Crystal & System & Functional & Remark & Initial-state Ga 1s binding-energy shift (relative to its element's mean in the defect-free film) [eV] & Initial-state Ga 1s binding-energy shift (relative to the same atom without the defect) [eV] \\
\hline
a-InGaZnO$_{4}$ & Ga atom (bonded to 4 O; 3.41 Å from the defect) at interstitial H (charge -1; as H on metal; nearest metals In at 1.9 Å, In at 2.0 Å, Ga at 3.2 Å, Ga at 3.3 Å and Ga at 3.4 Å) & r2SCAN meta-GGA & not checked against measurements; a learned potential made the glass; usually not the lowest form at this charge; includes a lasting rearrangement of the glass; without the cell's charged background, about 0.2 eV higher per unit of positive charge; with the core hole its sign may differ & 0.00 & -0.05 \\